C in Fd-3m, perfect screw dislocation, Burgers vector 1/2⟨110⟩, line along ⟨110⟩, lowest core structure found, dipole array with cores 10 Å apart
functional: HSE06 on r2SCAN geometries
remark: not checked against measurements; a split core, whose energy depends on the cell; the lowest structure's cores lie off even spacing, which raises its energy a little
total dislocation energy per unit length, core plus elastic: 3.168 eV/Å

BAs in F-43m, 30° Shockley partial, Burgers vector 1/6⟨112⟩, line along ⟨110⟩, glide plane (111), core structure: glide set, with its core atoms paired along the line, dipole array with cores 16 Å apart
functional: HSE06 on r2SCAN geometries
remark: not checked against measurements
total energy per unit length of dislocation line, E_core + Eel + ESF, As/B core average: 0.691 eV/Å

Ti in No. 194, ⟨a⟩ edge dislocation on the basal plane, b = 1/3⟨11-20⟩, line direction ⟨1-100⟩, slip plane (0001), dislocation dipole array with core separation 25 Å
functional: RPBE on PBEsol geometries
remark: not checked against measurements
total dislocation energy per unit length, core plus elastic: 0.695 eV/Å

GaSb in No. 216, 60° perfect dislocation, Burgers vector 1/2⟨110⟩, line along ⟨110⟩, glide plane (111), core structure: Ga core: glide set, with a 5/7 ring and a single period; Sb core: glide set, with a 5/7 ring and its core atoms paired along the line, dipole array with cores 21 Å apart
functional: HSE06 on r2SCAN geometries
remark: not checked against measurements
total dislocation energy per unit length, core plus elastic, averaged over the Ga and Sb cores: 0.798 eV/Å